Calculated properties

| formula | symmetry | system | method | remark | result |
|---|---|---|---|---|---|
| c-In2O3 | - | Fe_In defect, charge +2, spin 3/2, on the In site with 6 O at a mean 2.18 Å, about S6 symmetry, nucleus: In with 6 O at 2.10 to 2.33 Å, 3.33 Å from the atom with the most spin, mean of 6 alike | r²SCAN on HSE06 geometries | the sign means little, as η is near 1 | indium-115 quadrupole coupling constant eQV_zz/h 167 MHz |
| gaseous CuCp(OH) | - | name: (cyclopentadienyl)(hydroxo)copper | binary-encounter-Bethe (BEB) theory on Hartree-Fock orbitals with an ωB97M-V threshold | not checked against measurements; Hartree-Fock's electronic state may differ from DFT's | total electron ionization cross section at 70 eV 14.2 Å²; total electron ionization cross section at 100 eV 14.3 Å²; total electron ionization cross section at 200 eV 12.0 Å²; total electron ionization cross section at 500 eV 7.53 Å²; total electron ionization cross section at 1000 eV 4.72 Å² |
| TiN | Fm-3m | dissolved Ni, rich limits set by the pure elements or spontaneous vacancies, ignoring other compounds | r²SCAN | this method missed its lab check; may not be converged with the cell's size; this route is in doubt | equilibrium E_a for Ti-vacancy-assisted diffusion from the ground-state site, Ti-rich 5.83 eV; equilibrium activation energy Q for diffusion via Ti vacancies in the N-rich limit, measured from its lowest-energy site 2.89 eV |
| H interstitial close to the Si(110)/SiO2 interface | - | 1.5 Å into the Si from interface 1, bonded to 2 Si at charge +1, bonded to 1 Si at charge -1, Fermi level at the VBM of Si, against H2 molecules | HISS | one site in one model; its depth differs with its charge; not checked against measurements | formation energy of the defect with charge q = -1 2.73 eV |
| XeF2 on a-Al2O3 with 7.2 F per nm² | - | coverage 0.90 per nm², reacted: split into Xe (unbound) and 2 × F (on Al), 2 Xe-F bonds opened | ωB97M-V//r²SCAN+rVV10 | not checked against measurements; one small patch, and a learned potential made the glass; the surface is metastable, as it has a lower form; other products may be lower | reactive adsorption energy from the gas (negative if exothermic) -3.23 eV |
| Ir(111), with a quarter layer of O in fcc hollows (2×2) | - | C atom (bonded to 3 H and N; one of 6 alike) of intact adsorbed SiH(NMe2)3, coverage 0.98 per nm² | r²SCAN+rVV10 | at best metastable, as a reacted form is lower | shortest C-H bond distance 1.09 angstrom; longest C–H bond length 1.10 angstrom; d(C–N) 1.45 angstrom; vertical distance above the highest heavy atom of the adsorbate-free surface 2.2 angstrom |
| the aqueous cleavage of the Ti-N bond of Ti(OOH)(OH)2-NHTi(OH)3 (a cluster model of titanium nitride in peroxide) by H3PO4 | - | 3 further explicit waters, etchant at 1 mol/L, a path on which the metal first binds the new group | LC-ωPBE-D3(BJ)/SMD//B3LYP-D4 | this method missed its lab check; the metal has fewer neighbors than in many solids, so may react far more easily than its film; the metal may hold too few waters; ωB97M-V's barriers on metals are below measured ones; forms with a further bridge, which can be much lower, were left out | free energy of activation ΔG_act (25 °C, max. rise from reactants or any prior minimum) 37.0 kJ mol⁻¹; log10 k (Eyring, per bond, k in s⁻¹, 25 °C, 1 M etchant) 6.3 |
| free-standing HfO2 slab (parent phase: polar orthorhombic Pca21, orientation: (101), cation layers: 5) | - | polar axis along c, clean surfaces | LDA on r²SCAN+rVV10 geometries | not checked against measurements; it may have no barrier to the lower form; only metastable | electron potential energy in vacuum outside the positive polar surface minus that outside the negative one -1.09 eV |
| bare Mo(110) | - | reaction Mo(PhEt)2 → Mo(PhEt)* + PhEt* (Mo(PhEt)2 = bis(ethylbenzene)molybdenum) at a full inhibitor layer of pyridine (bound by pyridine → C5H4N* + ½ H2; 4.6 per nm²), less one molecule per cell,, 1.54 nm² cell | optB88-vdW//r²SCAN+rVV10 | not checked against measurements; from a constrained structure, not a true saddle | E_a from the adsorbed state 5.48 eV |
| cubic InSb | F-43m, no. 216 | coherent twin boundary on (111), rotation twin, 3% compression along the plane normal, enthalpy at that constant normal stress | LDA on r²SCAN geometries | not checked against measurements | planar fault energy 22.4 mJ/m² |
| cubic CoSi2 | Fm-3m, no. 225 | Mg diffusing by the vacancy mechanism, Si sublattice, paired with V_Si, rich limits at the elemental references or the onset of spontaneous vacancy formation, other compounds not considered | RPBE on r²SCAN geometries | the same calculation in r2SCAN missed its lab check; an upper bound; diffusion in real samples may be far faster | Q with thermal equilibrium vacancies (Co-rich limit) 2.76 eV; Q with thermal equilibrium vacancies (Si-rich limit) 3.38 eV |
| diamond cubic Si | Fd-3m | interstitial B, charge 0, spin 1/2, about Cs symmetry, nucleus: Si with 4 Si at 2.32 to 2.38 Å, 4.58 Å from the atom with the most spin | PBEsol on HSE06 geometries | this charge is never the stable one; rough, as it's sensitive to the k-mesh; the isotropic part lacks core polarization | A_iso(²⁹Si) -2.03 MHz; anisotropic ²⁹Si hyperfine constant b (A∥ = a + 2b) -2.89 MHz |